According to r2SCAN, a neutral Sc vacancy defect in Ba2ScPbO6 (Fm-3m) (supercell size: 40 atoms) has an average outward breathing displacement of the defect's nearest neighbours of 0.096 Å and a largest host-atom relaxation distance of 0.163 Å.
At the r2SCAN-L level, PtNiPb2O6 (R3) (remark: not the ground state) shows a density of states within about 0.4 eV of the Fermi energy of 0.290 states/eV per atom, a DOS spin polarization near EF of -16.95 % and a maximum local spin moment of 1.534 Bohr magnetons.